r2SCAN gives F on O's site in amorphous InGaZnO4 of low density (5.53 g/cm³) (charge +1, as a fluoride ion, with F bonded to Ga at 1.93 Å, In at 2.22 Å, In at 2.46 Å) (remark: a learned potential made the glass) a highest harmonic wavenumber of the defect's atoms, with the host held of 412 cm-1 and a Bader charge of that F of -0.81 e.